Computed values

Task: estimate the r2SCAN+rVV10 result for C2H5KN3O4PS (space group P-1).
Answer: mean Bader basin volume (K) 21.1 Å³, mean Bader basin volume (C) 4.1 Å³, mean Bader basin volume (P) 4.8 Å³, mean Bader basin volume (O) 18.5 Å³, mean Bader basin volume (N) 15.0 Å³ and mean Bader basin volume (H) 2.0 Å³

Task: estimate the r2SCAN+rVV10 result for orthorhombic KGe3AsP2 (space group Pmc2_1, orthorhombic).
Answer: volume 26 Å³/atom

Q: What does r2SCAN meta-GGA give for tetragonal Zn3CuPt12 (space group P4/mmm, tetragonal)?
A: The resistivity times mean free path along worst axis is 9.24 ×10⁻¹⁶ Ω m².

Q: What does HSE06 hybrid DFT give for monoclinic Cr2Ag2PS6 (space group C2/m, monoclinic)?
A: The calculated least direct gap is 1.16 eV.

Q: What does r2SCAN meta-GGA give for tetragonal Bi2Ni2Pr (space group P4/nmm, tetragonal)?
A: The states at Fermi level with spin-orbit coupling is 0.42 per eV per atom.

Task: estimate the HSE06 hybrid DFT result for rhombohedral BiCaO3 (space group R3, rhombohedral).
Answer: calculated least direct gap 3.26 eV, calculated band gap with spin-orbit coupling 3.02 eV and calculated least direct gap with spin-orbit coupling 3.22 eV

Q: What does r2SCAN meta-GGA give for Sr3AuGa3Ge2 (space group P-62m)?
A: The electrons per atom (filled shells, Ge 4s) is 1.6, the band centre from the Fermi level (filled shells, Ge 4s) is -7.97 eV, the electrons per atom (filled shells, Ge 4p) is 3.4 and the band centre from the Fermi level (filled shells, Ge 4p) is -1.75 eV.

Task: estimate the r2SCAN meta-GGA result for cubic AgPtMg2 (space group Fm-3m, cubic).
Answer: volume 17 Å³/atom

Q: What does r2SCAN meta-GGA give for ScRuSn (space group P4/nmm)?
A: The resistivity times mean free path along worst axis is 29.4 ×10⁻¹⁶ Ω m².

Task: estimate the r2SCAN+U result for cubic UCoBa2O6 (space group Fm-3m, cubic).
Answer: bulk over shear modulus 2.43, longitudinal sound speed 5.02 km/s, transverse sound speed 2.59 km/s, mean sound speed 2.90 km/s, Debye temperature 351 K and minimum lattice thermal conductivity 0.94 W/(m K)

Q: What does r2SCAN+rVV10 give for silver monoiodide-IV?
A: The energy above hull is 0.0 meV/atom, the cohesive energy is 2.58 eV/atom, the density is 6.27 g/cm³ and the formation energy with spin-orbit coupling is -0.255 eV/atom.
In the lab, AgI (phase not stated) shows a cohesive energy of 109 kcal/mol (four-coordinate structure) and a formation enthalpy of -61.84 kJ/mol (298 K). In the lab, AgI (β, wurtzite, P63mc) shows a density of 5.67 g/cm³.

Q: What does r2SCAN+U give for K2Pu3O8(SeO3)2 (space group P-1)?
A: The other spins edge below the valence band top is 0.26 eV and the other spins edge above the conduction band bottom is 0.48 eV.

Task: estimate the r2SCAN meta-GGA result for tetragonal AlZn2CuSe4 (space group I-42m, tetragonal).
Answer: elastic constant (C11) 93.6 GPa, elastic constant (C12) 54.5 GPa, elastic constant (C13) 56.1 GPa, elastic constant (C33) 94.4 GPa, elastic constant (C44) 42.5 GPa and elastic constant (C66) 42.0 GPa

Task: estimate the r2SCAN meta-GGA result for monoclinic Sn2In2Ba3 (space group C2/m, monoclinic).
Answer: states at the Fermi level per eV per atom of its element (Ba 5d) 0.51, states at the Fermi level per eV per atom of its element (In 5s) 0.052, states at the Fermi level per eV per atom of its element (In 5p) 0.49, states at the Fermi level per eV per atom of its element (Sn 5s) 0.020 and states at the Fermi level per eV per atom of its element (Sn 5p) 0.43

Task: estimate the r2SCAN meta-GGA result for orthorhombic In3IrNb12 (space group Pmmm, orthorhombic).
Answer: electrons per atom (filled shells, Nb 4d) 4.2, band centre from the Fermi level (filled shells, Nb 4d) -1.95 eV, electrons per atom (filled shells, Ir 5d) 7.7, band centre from the Fermi level (filled shells, Ir 5d) -3.54 eV, electrons per atom (filled shells, In 5s) 1.0 and band centre from the Fermi level (filled shells, In 5s) -6.58 eV

Q: What does r2SCAN meta-GGA give for hexagonal Sn3Pt2Sc3 (space group P-62m, hexagonal)?
A: The electrons per atom (filled shells, Sc 3d) is 1.9, the band centre from the Fermi level (filled shells, Sc 3d) is -2.61 eV, the electrons per atom (filled shells, Pt 5d) is 9.0, the band centre from the Fermi level (filled shells, Pt 5d) is -3.88 eV, the electrons per atom (filled shells, Sn 5s) is 1.5 and the band centre from the Fermi level (filled shells, Sn 5s) is -7.78 eV.